Crystal, Space group, System, Theory, Result
CuAs2O6, C2/m, start: HSE06, G0W0@HSE06, "G0W0 quasiparticle band gap with an HSE06 starting point 5.05 eV; minimum direct quasiparticle gap within a single spin channel (G_0W_0, HSE06 starting point) 5.13 eV; energy separation between spin-up and spin-down conduction band minima from one-shot GW on HSE06 0.00 eV; valence band edge spin splitting (HSE06+G0W0) 0.00 eV"
ZrReB3, Cmcm, -, r²SCAN, magnetization M 0.00 μ_B/atom